Calculated properties

Formula	Symmetry	Case	Functional	Work function [eV]
orthorhombic dinickel boride (310) surface	Cmce, #64	non-spin-polarized	r2SCAN	4.89
GaZr4P2Se4	P2/m	(001) surface	r2SCAN	4.37
monoclinic Pt3InSn5 (20-1) surface	C2/m, #12	-	r2SCAN	4.33
orthorhombic CrSeS (110) surface	Imma, #74	-	r2SCAN	5.81
hexagonal Mn5Ge3 (0001) surface	P63/mcm, #193	-	r2SCAN	4.00
hexagonal niobium monophosphide (10-12) surface	P63/mmc, #194	-	r2SCAN	4.18
trigonal V4Au2C3 (0001) surface	P-3m1, #164	-	r2SCAN	4.56
Na2Ag3MgTe4	P-3m1	(02-21) surface	r2SCAN	5.09
trigonal Hf3CoIrCuInSb2 (11-20) surface	P3m1, #156	non-spin-polarized	r2SCAN	4.12
tetragonal Ta8CuAu3 (113) surface	P4/mmm, #123	-	r2SCAN	4.37
tetragonal Y3As2O (001) surface	P4/nmm, #129	-	r2SCAN	3.59
orthorhombic Y5Rh4 (001) surface	Pnma, #62	-	r2SCAN	2.82
orthorhombic LaPt4Hg (041) surface	Cmmm, #65	-	r2SCAN	4.19
orthorhombic TaCoNi2 (201) surface	Pmmn, #59	-	r2SCAN	4.61
TbCoSi3	I4mm	(100) surface, no spin	r2SCAN	4.17
Zr2Co5AlB2	P4/mbm	(101) surface	r2SCAN	3.76